Compound & Symmetry & System & Theory & Remark & Isotropic HFCC of magnesium-25 [MHz] & Axial component b of the ²⁵Mg hyperfine tensor (A$_∥$ = A$_{iso}$ + 2b) [MHz] \\
\hline
MgO & Fm-3m & Hf on Mg's site, charge 0, spin 1, about C2h symmetry, nucleus: Mg with 6 O at 2.10 to 2.18 Å, 2.95 Å from the atom with the most spin, mean of 2 alike & DD-PBE0 on HSE06 geometries & the isotropic part lacks core polarization & -1.56 & -0.37 \\
3C-SiC & F-43m & Mg on Si's site, 3C polytype, charge +1, spin 3/2, about Td symmetry, nucleus: Mg with 4 C at 2.13 Å, part of the defect, 2.13 Å from the atom with the most spin & hybrid DFT (HSE06) & the isotropic part lacks core polarization & 12.0 & 0.00 \\
α-Al$_2$O$_3$ & R$\bar{3}$c, rhombohedral & $\mathrm{Mg_{Al}}$–$\mathrm{Si_{Al}}$ complex, charge -1, spin 1/2, about C1 symmetry, nucleus: Mg with 6 O at 1.94 to 2.09 Å, part of the defect, 3.11 Å from the atom with the most spin & PBEsol on HSE06 geometries & this charge is never the stable one; the isotropic part lacks core polarization & -0.67 & -0.08 \\